First-principles data

| Compound | Case | Theory | Remark | Core-level O 1s binding-energy shift relative to O bonded to H and C in gaseous iPrOH [eV] |
|---|---|---|---|---|
| hydroxylated m-HfO2(001) at a bridging OH coverage of 7.6 nm⁻² | O atom (bonded to H and C, and to Hf of the surface; donating an H bond to O) of intact adsorbed iPrOH, coverage 0.95 per nm² | HSE06 ΔSCF on r²SCAN+rVV10 geometries | not checked against measurements | -0.12 |